Computed values

Hf$_4$Ir$_3$RhCo$_4$Ga$_4$ (space group P$\bar{4}$3m) | PBEsol | density ρ: 13.75 g cm⁻³ | average distance from each atom to its closest neighbor: 2.650 Å | cell parameter a: 6.130 Å | mean Rh–neighbor distance (8 nearest neighbors): 2.645 Å | mean Ir–neighbor distance (8 nearest neighbors): 2.658 Å
Ca$_6$Sc$_2$Cu$_5$Au$_3$ (space group I4mm) | r2SCAN | density ρ: 5.999 g cm⁻³ | average distance from each atom to its closest neighbor: 2.968 Å | cell parameter a: 4.925 Å | lattice constant c: 28.28 Å | mean Au–neighbor distance (8 nearest neighbors): 3.002 Å | mean Cu–neighbor distance (8 nearest neighbors): 3.022 Å